Computed values

With r²SCAN+U+rVV10, we obtain for CoInTeO$_{5}$ (P3, no. 143) a volume per atom of 12 Å3/atom.
Calculations on ZrGaSi$_{2}$ (Pmma, no. 51) with DFT-r2SCAN yield a density of 5.09 g cm⁻³, an energy above the lowest-energy combination of other phases of 44 meV per atom, a cohesive energy (E$_{coh}$) of 4.92 eV/atom and an electronic density of states at the Fermi level N(E$_{F}$) of 0.25 per eV per atom.
Calculations on the (11-20) face of YPd$_{4}$Ga$_{3}$ (P6$_{3}$/mmc, no. 194) with DFT-r2SCAN yield a workfunction of 4.3 eV.
Calculations on HfZnP (P2$_{1}$/m, no. 11) with r²SCAN+rVV10 yield a density of 9.00 g cm⁻³, an energy above the lowest-energy combination of other phases of 90 meV per atom, a cohesive energy (E$_{coh}$) of 4.85 eV/atom and an electronic density of states at the Fermi level N(E$_{F}$) of 0.30 per eV per atom.
With DFT-r2SCAN, we obtain for AgZn$_{2}$(PO$_{4}$)$_{2}$ (P2$_{1}$/c, no. 14) a shear modulus μ of 39 GPa and an elastic modulus (E) of 102 GPa.
Calculations on AgBiTeSe (R3m, no. 160) with AFQMC on cohesion (against r²SCAN+rVV10) yield a ΔE$_{coh}$ (AFQMC − DFT) of -0.13 eV/atom.
With DFT-HSE06, we obtain for Cd$_{6}$BeCoCr$_{16}$S$_{32}$ (P3m1, no. 156) a calculated electronic band gap of 1.9 eV.
With DFT-HSE06, we obtain for Ba$_{3}$Mo$_{2}$O$_{5}$Cl$_{2}$ (I4/mmm, no. 139) a modulus of elasticity (HSE06) of 98 GPa, a G$_{HSE06}$ of 39 GPa and a B of 65 GPa.
With r²SCAN+rVV10, we obtain for LiMo$_{2}$AsS$_{3}$ (Pm, no. 6) a volume per atom of 19 Å3/atom.
Calculations on ZrTiVMn$_{3}$ (P-3m1, no. 164) with DFT-r2SCAN yield a shear modulus μ of 66 GPa and an elastic modulus (E) of 153 GPa.
With DFT-r2SCAN, we obtain for Li$_{11}$Nb$_{12}$O$_{36}$ (P1, no. 1) a density of 4.60 g cm⁻³, an energy above the lowest-energy combination of other phases of 29 meV per atom and a cohesive energy (E$_{coh}$) of 6.09 eV/atom.
Calculations on BaMn2As2 (I4/mmm) with DFT-r2SCAN yield a density of 5.64 g cm⁻³ and a cohesive energy (E$_{coh}$) of 3.84 eV/atom.